Simulation summary

| crystal | system | functional | remark | Gibbs free energy barrier at 80 °C (largest rise from the reactants or any preceding minimum) [kJ/mol] | base-10 logarithm of the per-bond Eyring rate in s⁻¹ at 80 °C and a pre-associated etchant concentration of 1 mol L⁻¹ | Gibbs free energy barrier at 130 °C (largest rise from the reactants or any preceding minimum) [kJ/mol] | base-10 logarithm of the per-bond Eyring rate in s⁻¹ at 130 °C and a pre-associated etchant concentration of 1 mol L⁻¹ |
|---|---|---|---|---|---|---|---|
| aqueous Si–Ge oxidation reaction between H2SO5 and the SiH2(GeH3)–GeH3 molecular cluster model of SiGe | +3 explicit H2O, [preassociated etchant] = 1 M, one-step oxidation | ωB97M-V/SMD//B3LYP-D4 | this method missed its lab check; the change with temperature is unreliable; ωB97M-V's barriers for Ge and SiGe are far above those from measured etch rates | 146.2 | -8.8 | 154.7 | -7.1 |